Calculated properties

Crystal; Space group; Case; Theory; Remark; Result
n = 2 Ruddlesden–Popper O7Sr3Ti2; -; +0.75% [100]/[001] shear strain; DFT-HSE06; -; calculated smallest direct gap 3.712 eV
AgCu2SbTe4; I-42m, #121; biaxially strained by -0.75% in the (110) plane; MACE-MPA-0 (machine-learned potential); without LO-TO splitting; highest Γ-point phonon frequency 159 cm^-1